formula & case & functional & remark & net Rh loading per cycle at T = 100 °C [atoms/nm²] & net Rh loading per cycle at T = 200 °C [atoms/nm²] & net Rh loading per cycle at T = 300 °C [atoms/nm²] & net Rh loading per cycle at T = 400 °C [atoms/nm²] \\
\hline
rhodium thermal ALD on Rh(211), metal precursor dicarbonyl(cyclopentadienyl)rhodium(I), co-reactant CH3OH & doses: 10 Pa for 2 s then 100 Pa for 10 s, with 5 s purges & a mean-field microkinetic model on RPBE//rev-vdW-DF2 (worse than guessing on published processes) & this model missed its lab check; every site acts as a step edge in the model; the precursor already loosens a ligand as it lands; the model has no sink for the precursor's carbon, so any that stays limits growth; no growth of Rh, with solid C favoured; that may be false, as this functional puts deposition too far uphill & 0.00 & 0.00 & 0.00 & 0.00 \\